First-principles data

Within PBEsol, RbCsS [P42/mmc] is found to have a calculated band gap of 1.79 eV.